Crystal	Space group	Method	Result
LaRh3Sn2	Imma	r²SCAN	interband part of Im ε(ω) at a photon energy of 3 eV 12; interband part of Im ε(ω) at a photon energy of 5 eV 7.6
Y2RuRh3Si4	P-4m2, tetragonal	r²SCAN	interband part of Im ε(ω) at a photon energy of 3 eV 9.7; interband part of Im ε(ω) at a photon energy of 5 eV 7.5
YPdPt4	F-43m, cubic	r²SCAN	interband part of Im ε(ω) at a photon energy of 3 eV 12; interband part of Im ε(ω) at a photon energy of 5 eV 8.3
V4Mn5Si	P4/mmm, tetragonal	r²SCAN	interband part of Im ε(ω) at a photon energy of 3 eV 22; interband part of Im ε(ω) at a photon energy of 5 eV 10
Ag4AuZn10	C2/m, monoclinic	r²SCAN	interband part of Im ε(ω) at a photon energy of 0.5 eV 53; interband part of Im ε(ω) at a photon energy of 0.75 eV 28; interband part of Im ε(ω) at a photon energy of 1 eV 32; interband part of Im ε(ω) at a photon energy of 1.25 eV 32; interband part of Im ε(ω) at a photon energy of 1.5 eV 23; interband part of Im ε(ω) at a photon energy of 2 eV 8.8
ScPd3Ga3	R-3, rhombohedral	r²SCAN	interband part of Im ε(ω) at a photon energy of 0.5 eV 41; interband part of Im ε(ω) at a photon energy of 0.75 eV 43; interband part of Im ε(ω) at a photon energy of 1 eV 39; interband part of Im ε(ω) at a photon energy of 1.25 eV 32; interband part of Im ε(ω) at a photon energy of 1.5 eV 36; interband part of Im ε(ω) at a photon energy of 2 eV 28
BaCa2Ag2	I4/mmm, tetragonal	r²SCAN	interband part of Im ε(ω) at a photon energy of 3 eV 2.1; interband part of Im ε(ω) at a photon energy of 5 eV 2.8
Hf6PtSn2	P-62m, hexagonal	r²SCAN	interband part of Im ε(ω) at a photon energy of 0.5 eV 39; interband part of Im ε(ω) at a photon energy of 0.75 eV 28; interband part of Im ε(ω) at a photon energy of 1 eV 22; interband part of Im ε(ω) at a photon energy of 1.25 eV 20; interband part of Im ε(ω) at a photon energy of 1.5 eV 24; interband part of Im ε(ω) at a photon energy of 2 eV 21
ordered Hf0.5Ti1.5Al	P-3m1, trigonal	r²SCAN	interband part of Im ε(ω) at a photon energy of 3 eV 16; interband part of Im ε(ω) at a photon energy of 5 eV 6.4
YRh2PdB	P4/mmm, tetragonal	r²SCAN	interband part of Im ε(ω) at a photon energy of 3 eV 14; interband part of Im ε(ω) at a photon energy of 5 eV 8.0
LaCoAl5	P4/mmm, tetragonal	r²SCAN	interband part of Im ε(ω) at a photon energy of 0.5 eV 21; interband part of Im ε(ω) at a photon energy of 0.75 eV 24; interband part of Im ε(ω) at a photon energy of 1 eV 24; interband part of Im ε(ω) at a photon energy of 1.25 eV 25; interband part of Im ε(ω) at a photon energy of 1.5 eV 20; interband part of Im ε(ω) at a photon energy of 2 eV 19
PbNbS2	P63/mmc, hexagonal	r²SCAN	interband part of Im ε(ω) at a photon energy of 0.5 eV 14; interband part of Im ε(ω) at a photon energy of 0.75 eV 9.2; interband part of Im ε(ω) at a photon energy of 1 eV 8.4; interband part of Im ε(ω) at a photon energy of 1.25 eV 4.2; interband part of Im ε(ω) at a photon energy of 1.5 eV 13; interband part of Im ε(ω) at a photon energy of 2 eV 10